First-principles data

S substituting for Si at the coincidence interface of C54 TiSi2(001) with Ta-terminated WC-type TaN(0001), one solute atom per 1.38 nm², matched at 7:19 surface cells, rotated by 4.2°, TaN strained by -1.2% and -1.8%, with a the shortest axis and c the longest
functional: PBEsol
remark: the same calculation in r2SCAN missed its lab check; an idealized interface, with no sites tried inside the TaN; the conductor would break within itself first
Rice-Wang change in the work of separation per solute atom (negative if embrittling) (solute on the TiSi2 fracture surface): 0.04 eV

β-Ga₂O₃ (space group C2/m) doped with 3.2×10²¹ cm⁻³ Cl (5.56% substitution on the O sublattice), periodic array of neutral dopants, site beside 3 Ga (1 of them tetrahedral), at the undoped r2SCAN lattice, no spin-orbit coupling
functional: TASK on r2SCAN geometries
remark: the same calculation in HSE06 missed its lab check
theoretical change in the band gap (undoped host with as many electrons in jellium): -0.112 eV
rise of the absorption edge (undoped host with as many electrons in jellium): 1.733 eV
optical effective mass (undoped host with as many electrons in jellium): 0.593 m_e
unscreened plasma energy (undoped host with as many electrons in jellium): 2.72 eV

InGaZnO₄ quenched into the amorphous state at 3 K ps⁻¹, O vacancy (charge +1; the missing O was bonded to 2 In and 1 Ga; nearest metals Ga at 1.7 Å, In at 1.9 Å, In at 2.4 Å, Zn at 3.2 Å and Zn at 3.3 Å)
functional: HSE06 on r2SCAN geometries
remark: not checked against measurements; a learned potential made the glass; this form is never the stable one in HSE06
standard deviation of the whole ESR pattern from In, Ga and H hyperfine splittings: 126.0 mT
standard deviation of the whole ESR pattern from In, Ga and H hyperfine splittings (without the nucleus that adds most): 45.8 mT
participation ratio of the spin (as a share of a cell of about 170 atoms): 0.047

tetragonal ordered Ge₀.₂₅Si₀.₇₅ (No. 115), substitutional potassium on the germanium site, an ordered alloy
functional: r2SCAN with HSE06 band edges
remark: this method missed its lab check
transition level above valence band (0/-1): 0.64 eV
transition level below conduction band (0/-1): 0.28 eV

second transition state in the aqueous cleavage of the Si-Si bond of Si(SiH3)2(OH)-SiH3 (a cluster model of silicon) by F⁻, 4 further explicit waters, etchant at 1 mol/L, associative path; at this point: Si-Si breaks and H transfer
functional: ωB97M-V/SMD//B3LYP-D4
Si-Si Wiberg bond order (bond to the leaving group): 0.05
intrinsic atomic orbital charge on the central Si: 1.09 e
intrinsic atomic orbital charge on the leaving Si: -0.26 e

one extra Mo atom in porous carbon-doped silicon oxide (SiCOH) with two methyl groups for each three Si, charge 0, mean over cells' lowest sites
functional: PBEsol on r2SCAN geometries
remark: not checked against measurements; the glass is a bond-switching model
solution energy (against bulk Mo): 5.71 eV
solution energy (against a free Mo atom): -1.41 eV

HfO₂:Y (Pca2₁, Y on 6.25% of cation sites, 1.56% of O sites vacant for charge balance), dopants filling adjacent (010) cation planes in turn, stress-free, Hf30Y2O63 cell, uniform polarization reversal with the polar and spacer layers swapping roles
functional: PBEsol
remark: not checked against measurements
energy of the reversed state relative to the start, with the dopants left in place: 9.1 meV per formula unit
spontaneous polarization (half the charge switched along c): 49.9 μC/cm²

the gas-phase dissociative ionization e⁻ + TiEt → Ti⁺ + C2H5 + 2 e⁻
functional: PBE0-D3(BJ)//ωB97X-D3(BJ)
remark: not checked against measurements
thermochemical threshold energy at 0 K: 8.62 eV

a 3-atom Co cluster on monolayer WSe2, unreacted with the surface
functional: r2SCAN+rVV10
remark: this method missed its lab check; rests on an intact structure that is metastable against reacting with the surface
energy of the heaped or upright form less the flat-lying form: -0.73 eV

amorphous Ta₂O₅ with 4.7 OH/nm², H2 adsorbed on a full inhibitor layer of acetic acid (bound by AcOH + OH* → C2H3O2* + H2O; 3.9 per nm²), 1.27 nm² cell
functional: optB88-vdW//r2SCAN+rVV10
remark: r2SCAN+rVV10 missed its lab check on layers' densities and losses; one patch of a glass that a learned potential made; the reference surface relaxed to a lower form; the slab has a lower form
molecular adsorption energy (negative if bound): -0.12 eV

Ru(tmm)(CO)₃* dissociation to Ru(CO)₃* + tmm* on the (101̄5) facet of ruthenium, tmm: trimethylenemethane
functional: harmonic transition-state theory on optB88-vdW//rev-vdW-DF2
remark: the same calculation in rev-vdW-DF2 missed its lab check on barriers; an earlier saddle may be higher; it probably has a faster way to split; no saddle was found on the path
log10 of the forward rate constant in s⁻¹ (200 °C): 11.3
log10 of the forward rate constant in s⁻¹ (300 °C): 11.8
log10 of the forward rate constant in s⁻¹ (400 °C): 12.2
log10 of the backward rate constant in s⁻¹ (300 °C, per site at unit coverages): 3.5
log10 of the reaction probability per collision from the gas (300 °C): 0.0

Cr–Cr pair (neutral atoms, isolated), lowest electronic state found, classical scattering by the repulsive part of the potential, by centre-of-mass energy
functional: scalar-relativistic r2SCAN
remark: not checked against measurements
momentum-transfer cross section (at 100 eV): 2.74 Å²
momentum-transfer cross section (at 300 eV): 1.75 Å²
momentum-transfer cross section (at 1000 eV): 0.987 Å²
momentum-transfer cross section (at 3000 eV): 0.499 Å²

the gas-phase reaction Ir(C2H4)2Cp → Ir(C2H4)Cp + C2H4
functional: r2SCAN+rVV10//PBE0-D3(BJ)
remark: not checked against measurements
reaction enthalpy at 298 K: 213.2 kJ/mol

gaseous AlCl2(NHtBu)⁺, doublet, cation of: (tert-butylamido)dichloroaluminium
functional: ωB97X-D3(BJ)
zero-point energy: 3.842 eV

In-doped wurtzite GaN with In on 33.3% of cation sites, (0001) film at -2% biaxial strain, one quasi-random Ga32In16N48 cell
functional: r2SCAN+rVV10
remark: the same calculation in HSE06 missed its lab check
theoretical band gap (counting any defect levels): 1.31 eV

the aqueous reaction HF + Ge(OH)3(GeH3) → GeH4 + GeF(OH)3, undissociated molecules at 1 mol/L in pure water, no explicit solvent
functional: r2SCAN-D4/SMD//B3LYP-D4
remark: checked against only a few measurements; the continuum hydrates HF too weakly
Gibbs energy of reaction at 25 °C: -33.6 kJ/mol

asymmetric 35.4° grain boundary (1 -4 1)/(-11 -4 5) (Σ27) in fcc Au
functional: PBEsol
remark: not checked against measurements; sensitive to the k-points
grain boundary energy: 0.6 J/m²

O-vacancy complex with 2 N in place of 2 neighboring O, near the interface between amorphous HfO₂ and the amorphous In₂O₃ beneath it, 0.0 Å into the amorphous HfO2 from interface 1
functional: HSE06
remark: one site in one model; the defect moves or rebonds away from this site; this method missed its lab check
isotropic N-14 hyperfine coupling of the atom with the most spin (charge state +1): 23.7 MHz

amorphous Al₂O₃ with 7.2 OH groups/nm², Si atom (in C3H9Si; bonded to 3 C, and to O of the surface) of the adsorbed product of the step O-H* + SiMe3(NMe2) → O-SiMe3* + HNMe2, coverage 0.90 per nm²
functional: r2SCAN+rVV10
remark: one small patch, and a learned potential made the glass; the surface is metastable, as it has a lower form; the product may have lower forms
shortest bond length Si-C: 1.87 Å
longest bond length Si-C: 1.88 Å
bond length Si-O (to the surface): 1.62 Å
height above the adsorbate-free surface's top heavy atom: 0.9 Å

the aqueous cleavage of the Si-N bond of Si(NH2)2F-NH2 (a cluster model of silicon nitride) by acid hydrolysis with H3O⁺, 3 further explicit waters, etchant at 1 mol/L, associative path
functional: LC-ωPBE-D3(BJ)/SMD//B3LYP-D4
remark: this method missed its lab check
Gibbs energy of the fifth intermediate relative to the separated reactants (adduct, 25 °C): -52.9 kJ/mol
Gibbs energy of the fifth transition state relative to the separated reactants (3 H transfers, 25 °C): -45.7 kJ/mol
Gibbs energy of the sixth intermediate relative to the separated reactants (adduct, 25 °C): -127.9 kJ/mol
Gibbs energy of the sixth transition state relative to the separated reactants (Si-N breaks, 25 °C): -85.0 kJ/mol
Gibbs energy of the product complex relative to the separated reactants (25 °C): -124.4 kJ/mol

orthorhombic Mo₅Al₂₂ (No. 43)
functional: RPBE//rev-vdW-DF2
remark: not checked against measurements
harmonic free energy of formation at 200 °C: -0.224 eV/atom
harmonic free energy of formation at 300 °C: -0.219 eV/atom
harmonic free energy of formation at 400 °C: -0.215 eV/atom

one ruthenium atom on free-standing monolayer 1H-WS₂ with one tungsten vacancy
functional: HSE06+rVV10 on r2SCAN+rVV10 geometries
remark: the same calculation in r2SCAN+rVV10 missed its lab check
binding energy (at its deepest site, against the free atom, positive if bound): 10.58 eV
energy relative to the free atom (at the transition state for passing through): -4.93 eV
energy relative to an adatom on the pristine sheet (at its deepest site): -8.35 eV
energy relative to an adatom on the pristine sheet (at the transition state for passing through): -2.70 eV

free-standing (001)-cut slab of Pbca TiO₂ (brookite) containing 2 layers of metal atoms, indexed on a 9.2 × 5.4 × 5.1 Å cell, bare
functional: r2SCAN+rVV10
remark: not checked against measurements; the film left that phase as it relaxed, and what it became depends on the search
mean cation Bader charge in cation layer 1 (counted from the surface, mean of both faces): 2.26 e

polar orthorhombic HfO₂ doped with 75% Zr (cation-site basis), dopant-ordered by filling adjacent cation planes perpendicular to the Pca2_1 c axis in turn, stress-free, Zr24Hf8O64 cell, uniform polarization reversal through the tetragonal structure
functional: HSE06 on r2SCAN+rVV10 geometries
theoretical band gap (at the transition state): 5.88 eV

diamond (carbon), oxygen on a lattice site, charge +1, spin 1/2, about C3v symmetry, nucleus: C with 4 C at 1.53 to 1.54 Å, 3.71 Å from the atom with the most spin, mean of 3 alike
functional: r2SCAN on HSE06 geometries
remark: in a test radical the isotropic part was over 25% off the all-electron value
isotropic ¹³C hyperfine coupling a: 12.1 MHz
axial ¹³C hyperfine coupling b (A∥ = a + 2b): 1.48 MHz

1T-hafnium(IV) sulfide (No. 164), substitutional boron on the hafnium site
functional: DD-RSH-CAM
distance from the B atom to its nearest neighbour, S (charge +1): 1.83 Å
displacement of the B atom from the lattice site (charge +1): 1.34 Å
distance from the B atom to its nearest neighbour, S (charge -1): 1.84 Å
displacement of the B atom from the lattice site (charge -1): 1.23 Å

germanium-I, arsenic on a lattice site paired with phosphorus on a lattice site, in its lowest form at each charge
functional: DD-r2SCAN
relaxation volume (charge 0): 1.4 Å³
slope of the formation energy with tensile biaxial strain in the (001) plane (charge 0): -8 meV/%
slope of the formation energy with tensile strain under uniaxial stress along [110] (charge 0, minimum over orientations): -38 meV/%
slope of the formation energy with tensile strain under uniaxial stress along [110] (charge 0, maximum over orientations): 30 meV/%

polar orthorhombic ZrO₂ with Sn substituting for 3.12% of the cations, stress-free, one quasi-random Zr31SnO64 cell
functional: r2SCAN
remark: not checked against measurements
mean optical permittivity: 5.02

first intermediate in the aqueous cleavage of the Ti-O bond of Ti(OH)3-OSi(OH)3 (a cluster model of a silicate of Ti) by HF2⁻, 3 further explicit waters, etchant at 1 mol/L, a path on which the metal first binds the new group; at this point: with the bond whole and a new group other than water on the metal
functional: ωB97M-V/SMD//B3LYP-D4
Ti-O Wiberg bond order (bond to the leaving group): 0.76
intrinsic atomic orbital charge on the central Ti: 1.46 e
intrinsic atomic orbital charge on the leaving O: -0.96 e
Ti-F Wiberg bond order (new bond): 0.64

gas-phase reaction Y(vinyl)3 → YH(vinyl)2 + C2H2
functional: ωB97M(2)//PBE0-D3(BJ)
remark: not checked against measurements; the saddle lies below the separated products
activation enthalpy at 298 K (one step): 148.2 kJ/mol

boron-doped 4H-SiC (P6_3mc) with [B_Si] = 3.8×10²⁰ cm⁻³ (0.781% of that sublattice), periodic array of neutral dopants, site beside 4 C (hexagonal), at the undoped r2SCAN lattice, site symmetry 3m, no spin-orbit coupling
functional: TASK on r2SCAN geometries
remark: not checked against measurements; another form is close in energy, and other methods may prefer it
dopant scattering potential for holes (rms matrix element times cell volume, between states 0.31 Å⁻¹ apart and 0.06 eV from the band edge): 100 eV Å³

monoclinic zirconium(IV) oxide, oxygen monovacancy, charge +1, spin 1/2, on the O site with 3 Zr at a mean 2.09 Å, about C1 symmetry, nucleus: O with 3 Zr at 2.06 to 2.12 Å, 3.63 Å from the atom with the most spin
functional: HSE06
isotropic ¹⁷O hyperfine coupling a: -8.08 MHz
axial ¹⁷O hyperfine coupling b (A∥ = a + 2b): -2.75 MHz
quadrupole coupling eQVzz/h of ¹⁷O: 0.73 MHz
field-gradient asymmetry η: 0.76
net spin on the atom (in its Voronoi cell): 0.041 electrons
net s spin on the atom (in its PAW sphere): 0.001 electrons